DFT results

Compound & Space group & System & Method & Remark & Result \\
\hline
CsCuWO4 & F-43m & temperature: 600 & self-consistent phonons (a learned potential corrected by r2SCAN+U, on DFT's structure as the potential relaxed it when warm) & - & anharmonicity σ, without zero-point motion, at 600 K by SCPH in a potential corrected to r2SCAN+U 0.48 \\
CaDy2Ta2WN6 & Cmcm & temperature: 300 & Boltzmann equation in PET-OMat, on a structure that the potential relaxed and DFT didn't & - & mean lattice thermal conductivity at 300 K by the Boltzmann equation in a learned potential 21.94 W/(m K); lattice thermal conductivity in its best direction at 300 K by the Boltzmann equation in a learned potential 25.78 W/(m K); lattice thermal conductivity in its worst direction at 300 K by the Boltzmann equation in a learned potential 18.36 W/(m K); ratio of the best direction's lattice thermal conductivity to the worst's at 300 K by the Boltzmann equation in a learned potential 1.40; mean lattice thermal conductivity with one isotope of each element at 300 K by the Boltzmann equation in a learned potential 22.93 W/(m K); mean width of the phonons, as a share of their frequency, at 300 K by the Boltzmann equation in a learned potential 0.47 % \\
Ag3TaSe2S2 & Pmn21 & (230) surface & r2SCAN+rVV10 & perhaps lowered by a distortion & surface energy 0.3 J/m² \\
BiGeSe$_{3}$ & #148 & - & HSE06+D3 & - & volume 26 Å³ per atom \\